DFT (r2SCAN) predicts that a chemically disordered alloy of Sn0.619Hf0.381O2 (P42/mnm, No. 136) has a ΔE_mix of 14.6 meV per atom, an interaction parameter Ω of 0.185 eV per shared site, a calculated density of 7.81 g cm⁻³ and an excess volume over the linear Vegard interpolation between end members of 0.2 %.
DFT (r2SCAN) gives a chemically disordered alloy of Ga0.969B0.031N (F-43m, No. 216) a ΔE_mix of 27.6 meV per atom, an interaction parameter Ω of 1.849 eV per shared site, a calculated density of 6.09 g cm⁻³ and an excess volume over the linear Vegard interpolation between end members of 0.0 %.
DFT (r2SCAN) gives a chemically disordered alloy of Sr0.35Ca0.65WO4 (I41/a, No. 88) a ΔE_mix of 5.5 meV per atom, an interaction parameter Ω of 0.146 eV per shared site, a calculated density of 6.21 g cm⁻³ and an excess volume over the linear Vegard interpolation between end members of 0.1 %.
r2SCAN+rVV10 predicts that a chemically disordered alloy of AgIn(Te0.375S0.625)2 (I-42d, No. 122) has a ΔE_mix of 21.2 meV per atom, an interaction parameter Ω of 0.181 eV per shared site, a calculated density of 5.46 g cm⁻³ and an excess volume over the linear Vegard interpolation between end members of -0.7 %.